{"formula": "tetragonal CaLaSe₂", "sg": "I4₁/amd", "case": "neutral selenium vacancy defect (Vac(Se)), supercell size: 32 atoms", "xc": "SG4", "density of states within about 0.4 eV of the Fermi level [states/eV per atom]": 0.454}
{"formula": "hexagonal Pt₂B", "sg": "P6₃/mmc", "case": "platinum-site magnesium (Mg(Pt)), on 1 of 16 sublattice sites", "xc": "HSE06", "density of states within about 0.4 eV of the Fermi level [states/eV per atom]": 0.320}